Simulation summary

| Crystal | Symmetry | Method | Enthalpy of formation [eV atom⁻¹] | lab value |
|---|---|---|---|---|
| Mg3Al2Si3O12 | Ia-3d, no. 230 | revTPSS | -2.92 | formation enthalpy -6286.5 kJ/mol (pyrope, 298 K, assessed for consistency with phase equilibria) |
| CrSi | P213, no. 198 | rev-vdW-DF2 | -0.26 | formation enthalpy -15 kcal/mol (298 K) |
| paraelectric CsH2PO4 | - | RPBE | -1.70 | formation enthalpy -374 kcal/mol, or -2.027 eV/atom (298 K) |
| alpha-LiIO3 | - | PBE+D3 | -1.00 | formation enthalpy -120.31 kcal/mol (298 K) |
| FeB-type YNi | - | revTPSS | -0.35 | - |
| HgF | I4/mmm | rVV10 | -1.27 | formation enthalpy -242 kJ/mol |
| B1 DyAs | - | LDA | -1.59 | formation enthalpy -1.69 eV/atom (NaCl structure) |
| CoP2 | P21/c, no. 14 | r2SCAN | -0.51 | - |